Q: What does r2SCAN give for PtIr₂Ca₂ (#71)?
A: The position of the reflectivity dip is 560 nm and the reflectance at the dip minimum is 44 %.

Task: estimate the r2SCAN result for Fe₂PrGe₂ (#139).
Answer: single-crystal elastic constant C11 166 GPa, single-crystal elastic constant C12 78.8 GPa, single-crystal elastic constant C13 69.0 GPa, single-crystal elastic constant C33 171 GPa, single-crystal elastic constant C44 46.3 GPa and single-crystal elastic constant C66 79.1 GPa